First-principles data

According to PET-MAD-S 1.6 (machine-learned potential), ScAu₈Ag₂ in No. 12 has a frequency of the lowest Γ-point optical mode (negative values denote imaginary frequencies) of 51.49 1/cm. At the PBEsol level, Pd₆Sn₂Si in No. 189 shows a frequency of the lowest Γ-point optical mode (negative values denote imaginary frequencies) of 86.35 1/cm. According to HSE06, SrCa₃Cu₄ in No. 156 has a mean density of states in a window of roughly ±0.2 eV centred on EF of 0.485 states/eV per atom. At the HISS level, a (311)-oriented Cu3Au-type Ni₃In surface (6.7 Å thin film) (remark: doubtful) shows a workfunction of 4.3 eV. According to r2SCAN, Si substituting for S (site 1 of 3) in wurtzite-stannite Cu2ZnGeS4 in Pmn21 (1 in 16) has a lattice parameter along the a axis of 7.270 Å, a lattice constant b of 6.576 Å, a c of 6.238 Å, a ⟨d⟩ from the doped site to its 4 NNs of 2.325 Å and a volumetric strain based on volume per atom of 0.589 %. At the HISS level, a (100)-oriented SrAu₃Si₂ surface in No. 12 (21.9 Å thin film) shows a mean density of states in a window of roughly ±0.2 eV centred on EF of 0.246 states/eV per atom. At the SCAN level, a (110)-oriented Li₂O surface in No. 225 (14.6 Å thin film) shows an ionisation energy of 5.2 eV. According to r2SCAN+D3(BJ), a (112̄0)-oriented BeCd₄SSe₄ surface in No. 160 (6.2 Å thin film) (remark: doubtful: it includes the strain energy of another functional's geometry) has a specific surface energy of 0.5 J m⁻².